First-principles data

Crystal  Symmetry  Case  Functional  Remark  Result
tetragonal ClHoLa2O4  P4/mmm  -  DFT-HSE06  -  hole eff. mass (directional harmonic avg.) 1.563 m₀; maximum site-projected spin moment 3.967 Bohr magnetons
tetragonal CaFMgP  P4/nmm  -  DFT (LDA)  doubtful  hole eff. mass (directional harmonic avg.) 0.666 m₀
tetragonal ordered CdS0.25Se0.5Te0.25  P-4m2  -  DFT (LDA)  doubtful: the gap is so narrow that the bands may be inverted  hole eff. mass (directional harmonic avg.) 0.092 m₀
triclinic C18H4Cl4N4S4  P-1  at 2 GPa  rVV10  -  hole eff. mass (directional harmonic avg.) 1.083 m₀